DFT results

Within HSE, O_i near the Al2O3/Al0.25Ga0.75N(0001) interface (3.8 Å into a-Al2O3, interface 1 = Ga-face (0001) Al0.25Ga0.75N in contact with Al2O3, 2 Al + 1 O bonding in the 0 charge state, 3 Al bonding in the -2 charge state) (remark: one site in one model; shallow levels aren't counted) is found to have an equilibrium charge state with E_F = E_VBM of Al0.25Ga0.75N of 0.00 e and a lowest-energy charge state with the Fermi level at the Al0.25Ga0.75N CBM of -2 e.